## hexagonal Ta₂AlC in P6₃/mmc, interstitial Zn (Znᵢ) diffusion
DFT-r2SCAN results
magnetic moment of Zn at the transition state: 0 Bohr magnetons
saddle-point relaxation volume: 10.8 Å³
shortest Zn–Al separation in the transition-state geometry: 2.27 Å
shortest Zn–Ta separation in the transition-state geometry: 2.58 Å

## gallium mononitride, Be_Ga-v_Ga associate, charge -2, spin 1, about C1 symmetry, nucleus: Be with 4 N at 1.76 to 1.82 Å, part of the defect, 1.76 Å from the atom with the most spin
r2SCAN on HSE06 geometries results
A_iso(⁹Be): 2.57 MHz
axial hyperfine constant (A∥ − a_iso)/2 of the ⁹Be nucleus: -0.56 MHz
beryllium-9 nuclear quadrupole coupling constant (NQCC): 0.17 MHz
N↑ − N↓ in the atom's Voronoi cell: -0.007 electrons

## Mn on the Al sublattice at the Σ7 (321)[1̄11] symmetric tilt GB of CsCl-ordered RuAl, 1.00 nm² per solute atom
DFT-r2SCAN results
remark: not checked against measurements; the host has moments that may be an artifact
ΔW_sep per solute atom (Rice-Wang), solute at the most stable site of either fracture surface, negative for embrittlement: 0.08 eV
W_sep(segregated) − W_sep(clean), solute at the lowest-energy site on either fracture surface: 0.01 J/m²
surface segregation energy from a substitutional site in bulk RuAl, solute at its most stable site on either fracture surface (negative if bound): 0.04 eV

## heterolytic Cl⁻ loss from the isolated WOCl₄(pyridine) complex under electron impact, yielding WOCl₃(pyridine)⁺ with the electron scattered, py: pyridine
r2SCAN-D4//ωB97X-D3(BJ) results
remark: not checked against measurements
minimum energy thermochemically required for the reaction at 0 K: 6.24 eV

## oxidative addition reaction Rh(CH₂CHCH₂)(CO) + HBr → RhH(CH₂CHCH₂)Br(CO) in the gas phase
ωB97X-D3(BJ) results
q_Hirshfeld(Rh) in the product: 0.33 e

## reaction Al(CH3CH(CH2)CH3)I2* → Al(CH3CH(CH2)CH3)I* + I* on Al/Cu-terminated θ-CuAl2(101)
rev-vdW-DF2 results
remark: this method missed its lab check
energy barrier for the surface reaction from the adsorbed initial state: 0.01 eV
ETS − E(gas-phase reactant): -1.92 eV

## β-Si₃N₄(0001) (NH₂: 6.0/nm², NH: 6.0/nm²), reaction N-Zr(NMe2)3* + N2H4 → N-Zr(NMe2)2(NHNH2)* + HNMe2 (co-reactant's ligand exchange; following N-H* + Zr(NMe2)4 → N-Zr(NMe2)3* + HNMe2; the grafted Zr is bonded to one NH and one NH2 of the surface), A_cell = 1.50 nm²
HSE06-D3(BJ)//r2SCAN+rVV10 with a ωB97M-V cluster correction results
remark: not checked against measurements; includes a rearrangement of the surface
reactant adsorption energy (negative if bound): -0.86 eV

## non-crystalline Ga₂O₃, Ga atom (neighbours O at 1.80, 1.83, 1.83 and 1.86 Å; nearest metal Ga at 3.00 Å), sample 8, generated by quenching, no defect introduced
LAK ΔSCF on r2SCAN geometries results
remark: not checked against measurements; a learned potential made the glass
Ga 2p BE shift vs. mean Ga BE of the defect-free film: 0.09 eV

## sinoite (disilicon dinitride oxide), v_N center, in the q = +3 charge state
DFT-r2SCAN results
remark: metastable, as the same atoms form a lower defect; a lower, rearranged state exists
atoms-in-molecules (AIM) charge of one silicon atom 2.2 Å from the defect's center: 3.03 e
atoms-in-molecules (AIM) charge of one oxygen atom 2.7 Å from the defect's center: -1.61 e
avg. Bader charge (2 Si sites, 2.7 Å from defect center): 3.08 e
avg. Bader charge (2 N sites, 2.8 Å from defect center): -2.29 e
atoms-in-molecules (AIM) charge of one oxygen atom 2.8 Å from the defect's center: -1.61 e
avg. Bader charge (4 N sites, 2.9 Å from defect center): -2.29 e

## OH/H-terminated AlN(101̄0) (one OH on each surface Al, one H on each surface N), gain peak (mostly the antisymmetric N-C stretch of CH3 bonded to N) in the infrared difference spectrum (after less before, reacting groups only, field normal to the surface, 20 cm-1 line width) of the step O-H* + Hf(NMe2)4 → O-Hf(NMe2)3* + HNMe2, 0.9 nm² per periodic cell
r2SCAN+rVV10 results
remark: not checked against measurements; noisy force constants; the product may have lower forms
increase in infrared intensity per cell (equivalent single line of the same height): 16 km/mol

## germanium, B_Ge-S_Ge associate, at the measured lattice, charge 0, spin 1/2, about Cs symmetry, nucleus: Ge with 4 Ge at 2.44 to 2.45 Å, 3.95 Å from the atom with the most spin
DFT-HSE06 results
N↑ − N↓ in the atom's Voronoi cell: 0.039 electrons
s-orbital spin population in the atom's PAW sphere: 0.006 electrons
p-orbital spin population in the atom's PAW sphere: 0.015 electrons
d-orbital spin population in the atom's PAW sphere: 0.002 electrons

## diffusion of Te along the fcc Rh Σ5 (310)[001] symmetric tilt GB
RPBE results
remark: the same calculation in r2SCAN missed its lab check; may depend on the cell's width
[001] diffusion activation energy, migration plus any defect formation: 1.55 eV
change in diffusion activation energy from bulk to boundary (direction of lowest activation energy): -1.36 eV
segregation-corrected activation energy difference, Qgb + E_seg − Q_bulk (easiest direction): -2.32 eV